According to HISS, Sr replacing Hf in monoclinic HfO2 (M_tot = 0 μ_B at q = 0, M_tot = 1 μ_B at q = -1, metastable state at q = 0) (remark: one charge is never the lowest (negative U); from an extrapolated curve; such barriers missed their lab check, and real ones can be far lower) has a Marcus activation energy for electron capture by the defect in charge state 0 of 0.06 eV.

At the r²SCAN level, a Fe interstitial in 4H-SiC (M_tot = 3 μ_B at q = +1, M_tot = 2 μ_B at q = 0, metastable state at q = +1) (remark: the carrier changes its orbital on the way; such barriers missed their lab check, and real ones can be far lower) shows a Marcus activation energy for electron capture by the defect in charge state +1 of 1.11 eV and an Eb (Marcus), hole capture, q = 0 of 0.39 eV.

At the DD-r²SCAN level, P replacing N in β-Si3N4 (N site surrounded by 3 Si atoms averaging 1.74 Å away, m_tot(q = +1) = 1 μB, m_tot(q = 0) = 0 μB, q = +1 not in its ground-state configuration) (remark: one charge is never the lowest (negative U); one vibration describes it poorly; such barriers missed their lab check, and real ones can be far lower) shows an Eb (Marcus), hole capture, q = 0 of 0.02 eV.

At the HISS level, a substitutional Mn dopant in Si-I (total magnetic moment 3 μB for q = 0 and 4 μB for q = -1) (remark: may be a broken-symmetry spin state; the carrier changes its orbital on the way; such barriers missed their lab check, and real ones can be far lower) shows a Marcus activation energy for electron capture by the defect in charge state 0 of 0.61 eV and an Eb (Marcus), hole capture, q = -1 of 0.87 eV.

According to HISS, S replacing O in alpha-Al2O3 (M_tot = 1 μ_B at q = +3, M_tot = 0 μ_B at q = +2, metastable state at q = +2) (remark: it has rearranged away from the named sites; one charge is never the lowest (negative U); one vibration describes it poorly; the carrier changes its orbital on the way; such barriers missed their lab check, and real ones can be far lower) has a Marcus activation energy for electron capture by the defect in charge state +3 of 2.11 eV and an Eb (Marcus), hole capture, q = +2 of 0.00 eV.

At the HISS level, S replacing O in m-ZrO2 (O site surrounded by 3 Zr atoms averaging 2.09 Å away, m_tot(q = +1) = 1 μB, m_tot(q = 0) = 0 μB) (remark: it has rearranged away from the named sites; one charge is never the lowest (negative U); the host also self-traps holes; such barriers missed their lab check, and real ones can be far lower) shows an Eb (Marcus), hole capture, q = 0 of 0.10 eV.

According to r²SCAN, a Fe interstitial in α-quartz SiO2 (M_tot = 3 μ_B at q = +1, M_tot = 4 μ_B at q = 0, metastable state at q = 0) (remark: the carrier changes its orbital on the way; from an extrapolated curve; such barriers missed their lab check, and real ones can be far lower) has a Marcus activation energy for electron capture by the defect in charge state +1 of 0.20 eV and an Eb (Marcus), hole capture, q = 0 of 1.15 eV.

At the HISS level, Y replacing Si in zinc-blende SiGe (alloy with ordered site occupancy, spin-only moment 0 μ_B at charge state +1, 1 μ_B at charge state 0) (remark: other motions may carry the capture; one vibration describes it poorly; from an extrapolated curve; such barriers missed their lab check, and real ones can be far lower) shows a Marcus activation energy for electron capture by the defect in charge state +1 of 0.67 eV.

According to HSE06, Mg replacing Ga in β-Ga2O3 (Ga site surrounded by 6 O atoms averaging 2.00 Å away, m_tot(q = 0) = 1 μB, m_tot(q = -1) = 0 μB) (remark: the carrier changes its orbital on the way; this level is far from its measurements; from an extrapolated curve; such barriers missed their lab check, and real ones can be far lower) has a Marcus activation energy for electron capture by the defect in charge state 0 of 1.00 eV.

At the DD-r²SCAN level, Pb replacing Ga in wurtzite GaN (total magnetic moment 0 μB for q = +1 and 1 μB for q = 0) (remark: such barriers missed their lab check, and real ones can be far lower) shows a Marcus activation energy for electron capture by the defect in charge state +1 of 0.00 eV, a classical activation energy for hole capture at charge 0, from the CC diagram of 1.74 eV and an Eb (Marcus), hole capture, q = 0 of 1.73 eV.

According to DD-r²SCAN, an O interstitial in bixbyite In2O3 [Ia-3, #206] (total magnetic moment 1 μB for q = -1 and 0 μB for q = -2) (remark: one charge is never the lowest (negative U); the host also self-traps holes; such barriers missed their lab check, and real ones can be far lower) has an Eb (Marcus), hole capture, q = -2 of 0.25 eV.

According to HISS, the Sn–vacancy pair in diamond-cubic Ge (total magnetic moment 1 μB for q = -1 and 0 μB for q = -2) (remark: it has rearranged away from the named sites; depends on the cell's size; such barriers missed their lab check, and real ones can be far lower) has an Eb (Marcus), hole capture, q = -2 of 1.34 eV.